DFT results

amorphous Al2O3 on amorphous InGaZn4O7, Si on Zn's site with added H (charge +1; 2.6 Å into the amorphous InGaZn4O7 from the interface; nearest its centre are O at 1.1 Å, H at 1.3 Å and Si at 1.3 Å) in a stack by PBEsol on HSE06 geometries (remark: atoms' shifts narrowly missed their lab check; one small model of the interface; includes a wider rearrangement of the stack) → initial-state In 3d binding-energy shift caused by the defect (one atom 3.0 Å from the defect's centre) 0.10 eV, initial-state Zn 2p binding-energy shift caused by the defect (one atom 3.2 Å from the defect's centre) 0.39 eV, initial-state O 1s binding-energy shift caused by the defect (one atom 3.3 Å from the defect's centre) 0.65 eV, initial-state Zn 2p binding-energy shift caused by the defect (one atom 3.4 Å from the defect's centre) 0.25 eV, initial-state Zn 2p binding-energy shift caused by the defect (one atom 3.5 Å from the defect's centre) 0.48 eV, initial-state O 1s binding-energy shift caused by the defect (one atom 3.6 Å from the defect's centre) -0.08 eV